DFT results

When the band of the rock of CH3 bonded to Si (the 3rd highest in wavenumber of 3 such; one mode per cell) at the reacting site after the step Hf-O-H* + SiMe3(NMe2) → Hf-O-SiMe3* + HNMe2 (earlier: HfCl4 binds at O-H and loses Cl as HCl, then H2O replaces the grafted group's Cl with OH, releasing HCl (three times)) on α-cristobalite SiO2(101) with 4.9 single silanols per nm² (1.6 nm² cell) is calculated with rev-vdW-DF2 (remark: not checked against measurements; another conformer than in r2SCAN+rVV10; the product may have lower forms), the IR intensity per cell with the field normal to the surface is 0.0 km/mol.